At the r2SCAN level, ZrGe2N4 (R-3) shows a density of 5.02 g/cc, an energy above the lowest-energy combination of other phases of 100 meV per atom and a cohesion energy of 5.27 eV/atom. At the r2SCAN level, Ca<sub>3</sub>Ga<sub>3</sub>As<sub>4</sub> (#12) shows a density of 4.36 g/cc, an energy above the lowest-energy combination of other phases of 65 meV per atom and a cohesion energy of 3.51 eV/atom. According to r2SCAN, SrN2 (Pa-3) has a density of 3.73 g/cc and a cohesion energy of 4.29 eV/atom. At the r2SCAN+U level, KMn<sub>4</sub>Fe<sub>2</sub>O<sub>11</sub>(OH) (#12) shows a density of 4.41 g/cc and an energy above the lowest-energy combination of other phases of 21 meV per atom. At the r2SCAN level, Co<sub>5</sub>Rh<sub>4</sub>Be<sub>3</sub> (#123) shows a density of 9.17 g/cc, an energy above the lowest-energy combination of other phases of 6 meV per atom, a cohesion energy of 5.05 eV/atom and a total DOS at the Fermi energy of 0.63 per eV per atom. At the r2SCAN+U level, WSiO4 (I41/a) shows a density of 8.29 g/cc and an energy above the lowest-energy combination of other phases of 267 meV per atom. According to r2SCAN+U, CoFeF<sub>6</sub> (#175) has a density of 3.11 g/cc and an energy above the lowest-energy combination of other phases of 23 meV per atom. According to r2SCAN, CoRhSi (#63) has a density of 8.66 g/cc, an energy above the lowest-energy combination of other phases of 35 meV per atom, a cohesion energy of 5.49 eV/atom and a total DOS at the Fermi energy of 0.55 per eV per atom. According to r2SCAN, Ca<sub>3</sub>Sb (#63) has a density of 2.89 g/cc, an energy above the lowest-energy combination of other phases of 9 meV per atom, a cohesion energy of 2.99 eV/atom and a total DOS at the Fermi energy of 0.14 per eV per atom. According to r2SCAN, Na<sub>3</sub>Li<sub>2</sub>Fe<sub>3</sub>Zr<sub>4</sub>O<sub>15</sub> (#189) has a density of 4.41 g/cc, an energy above the lowest-energy combination of other phases of 58 meV per atom and a cohesion energy of 5.82 eV/atom. At the r2SCAN level, HfVO<sub>4</sub> (#88) shows a density of 7.73 g/cc, an energy above the lowest-energy combination of other phases of 43 meV per atom and a cohesion energy of 6.91 eV/atom. At the r2SCAN level, Sr2Y2CP2 (Cm) shows a density of 3.57 g/cc, an energy above the lowest-energy combination of other phases of 59 meV per atom, a cohesion energy of 4.82 eV/atom and a total DOS at the Fermi energy of 0.18 per eV per atom. At the r2SCAN+rVV10 level, YSe<sub>2</sub>F (#47) shows a density of 4.92 g/cc, an energy above the lowest-energy combination of other phases of 264 meV per atom, a cohesion energy of 4.84 eV/atom and a total DOS at the Fermi energy of 0.29 per eV per atom. According to r2SCAN+rVV10, NiGaTe<sub>2</sub> (#164) has a density of 6.61 g/cc, an energy above the lowest-energy combination of other phases of 15 meV per atom, a cohesion energy of 3.56 eV/atom and a total DOS at the Fermi energy of 0.33 per eV per atom. At the r2SCAN level, HfMnNiZn<sub>2</sub>Ge<sub>4</sub> (#115) shows a density of 8.01 g/cc, an energy above the lowest-energy combination of other phases of 114 meV per atom, a cohesion energy of 3.83 eV/atom and a total DOS at the Fermi energy of 0.36 per eV per atom. According to r2SCAN, WCuSi (Cmcm) has a density of 12.14 g/cc and a total DOS at the Fermi energy of 0.38 per eV per atom. At the r2SCAN level, NaCl-type gadolinium monoxide shows a density of 9.94 g/cc, a cohesion energy of 6.39 eV/atom and a total DOS at the Fermi energy of 0.37 per eV per atom. According to r2SCAN, HfMnSiH (#62) (no spin) has a density of 9.59 g/cc, a cohesion energy of 4.60 eV/atom and a total DOS at the Fermi energy of 0.278 per eV per atom. At the r2SCAN+U level, Ti2Si2O7 (P21/c) shows a density of 3.62 g/cc and an energy above the lowest-energy combination of other phases of -1 meV per atom. According to r2SCAN, Fe4Be21B3 (R-3m) has a density of 3.41 g/cc, an energy above the lowest-energy combination of other phases of 27 meV per atom, a cohesion energy of 4.27 eV/atom and a total DOS at the Fermi energy of 0.14 per eV per atom. At the r2SCAN level, PrZn<sub>3</sub>WN<sub>5</sub> (#4) shows a density of 7.24 g/cc and an energy above the lowest-energy combination of other phases of 44 meV per atom. According to r2SCAN, Nb<sub>7</sub>Ge<sub>3</sub> (#140) has a density of 8.37 g/cc, an energy above the lowest-energy combination of other phases of 113 meV per atom, a cohesion energy of 6.01 eV/atom and a total DOS at the Fermi energy of 0.58 per eV per atom. At the r2SCAN level, BaLa<sub>5</sub>Ga<sub>3</sub> (#75) shows a density of 5.70 g/cc, an energy above the lowest-energy combination of other phases of 22 meV per atom, a cohesion energy of 3.83 eV/atom and a total DOS at the Fermi energy of 0.78 per eV per atom. At the r2SCAN+U+rVV10 level, Cu2CdO2 (I41/amd) shows a density of 7.24 g/cc and an energy above the lowest-energy combination of other phases of 77 meV per atom.